Calculated properties

Task: estimate the r2SCAN+U+rVV10 result for Li2FeI4 in P-42m, no. 111.
Answer: energy above hull 30 meV/atom, density 3.97 g/cm³ and formation energy with spin-orbit coupling -0.919 eV/atom